First-principles data

Q: What does DFT (r2SCAN) give for tetragonal Mg₅S₄Te (space group No. 119) (+0.75% biaxial strain in the (001) plane)?
A: The energy relative to the unstrained structure is 0.394 meV/atom and the average in-plane stress (σ_xx + σ_yy)/2 (tensile > 0) is 0.337 GPa.

Q: What does DFT-PBEsol give for rhombohedral Cd₅S₂Se₃ (space group No. 160) (-0.5% biaxial strain in the (0001) plane)?
A: The energy relative to the unstrained structure is 0.380 meV/atom and the average in-plane stress (σ_xx + σ_yy)/2 (tensile > 0) is -0.456 GPa.

Task: estimate the DFT (r2SCAN) result for ZnTa2O6 (space group P42/mnm) (-1.5% uniaxial strain along [001]).
Answer: energy relative to the unstrained structure 2.412 meV/atom and tension-positive uniaxial stress -4.518 GPa

Task: estimate the Stillinger-Weber (force field) result for rhombohedral Zn₃CdSe₄ (space group No. 160) (+1.2% biaxial strain in the (11-20) plane).
Answer: energy relative to the unstrained structure 2.416 meV/atom and average in-plane stress (σ_xx + σ_yy)/2 (tensile > 0) 1.346 GPa

Q: What does MACE-MPA-0+D3(BJ) (machine-learned potential) give for cubic CaSiO3 perovskite (space group Pm-3m) (+2% uniaxial strain along [001])?
A: The energy relative to the unstrained structure is 3.339 meV/atom and the tension-positive uniaxial stress is 5.582 GPa.

Task: estimate the PET-OMat-S (machine-learned potential) result for tetragonal Al₂GaFe₃ (space group No. 123) (-3.6% biaxial strain in the (001) plane, other dimensions held).
Answer: energy relative to the unstrained structure 38.51 meV/atom and average in-plane stress (σ_xx + σ_yy)/2 (tensile > 0) -15.71 GPa

Task: estimate the DFT (r2SCAN) result for chalcopyrite CuInSe2 (space group I-42d) (+0.8% uniaxial strain along [110]).
Answer: energy relative to the unstrained structure 0.316 meV/atom and tension-positive uniaxial stress 0.511 GPa

Task: estimate the DFT (r2SCAN) result for tetragonal WLiRbO₄ (space group No. 82) (-3.6% uniaxial strain along [001]).
Answer: energy relative to the unstrained structure 2.018 meV/atom and tension-positive uniaxial stress -1.049 GPa